Task: estimate the r²SCAN result for inverse perovskite Sc3AlN.
Answer: phonon-limited resistivity at 300 K along the most conductive direction (r2SCAN, with any spin-orbit correction) 22.53 μΩ cm